Simulation summary

Within LAK, InAl3V2Hf (Fmm2) (remark: doubtful: it includes the strain energy of another functional's geometry) is found to have a heat of formation of -0.24 eV/atom.
Within HSE, AlTiNb (Imma) (remark: doubtful: it includes the strain energy of another functional's geometry) is found to have a heat of formation of -0.18 eV/atom.
Within SG4, Ag6Ga (C2/m) is found to have a heat of formation of -0.03 eV/atom.
Within HSE, Li3Ag2AuF6 (C2/m) is found to have a heat of formation of -2.01 eV/atom.
Within HSE, Hf2NbN2 (R3m) (remark: doubtful: it includes the strain energy of another functional's geometry) is found to have a heat of formation of -1.18 eV/atom.
Within HSE, W2Ti2Si3Ge (Pm) (remark: doubtful: it includes the strain energy of another functional's geometry) is found to have a heat of formation of -0.22 eV/atom.
Within r²SCAN, TaAlO4 (C2/m) is found to have a heat of formation of -3.20 eV/atom.
Within r2SCAN+SOC, WV5C3 (P3m1) is found to have a heat of formation of -0.52 eV/atom.